We ran HSE06 (partly with r²SCAN force constants) + T-matrix on a Ga substitutional on C in 4H-SiC (4H polytype, hexagonal carbon site, q = +2, 3 unpaired spins) (remark: not checked against measurements; the defect's scattering is probably a little low; a charged defect's resonance can depend on the cell's size; leaves out scattering by the defect's spin or reorientation; from a small supercell, whose images affect the defect strongly) and found that its lowest resonance frequency of phonon scattering from scattering phase shifts, sharp and broad resonances alike is 4.0 THz.